learned potential, on a structure that it relaxed and DFT didn't gives the (101) surface plane of YCoC [No. 131] a MLIP adsorption energy of H (MLIP-relaxed structure, no DFT relaxation) of -0.65 eV.

learned potential, on a structure that it relaxed and DFT didn't predicts that the (001) surface plane of Zr28Ti8CoIn8Pb8C20Bi3 [No. 8] (slab: large) has a MLIP adsorption energy of H (MLIP-relaxed structure, no DFT relaxation) of -0.47 eV, a MLIP adsorption energy of OH at the MLIP-relaxed geometry, without DFT relaxation of -1.41 eV and an adsorption energy difference (H minus OH) from a machine-learning interatomic potential at its own optimized geometry without DFT reoptimization of 0.94 eV.

learned potential, on a structure that it relaxed and DFT didn't predicts that the (011) surface of Mn2C [Pnnm] (slab: large) has a MLIP adsorption energy of H (MLIP-relaxed structure, no DFT relaxation) of -0.24 eV.

learned potential, on a structure that it relaxed and DFT didn't gives the (0001) surface plane of Re4CN [No. 187] a MLIP adsorption energy of H (MLIP-relaxed structure, no DFT relaxation) of -0.81 eV, a MLIP adsorption energy of N (MLIP-relaxed structure, no DFT relaxation) of 0.08 eV and an E_ads(H) − E_ads(N) from an MLIP (MLIP-relaxed structure, no DFT relaxation) of -0.90 eV.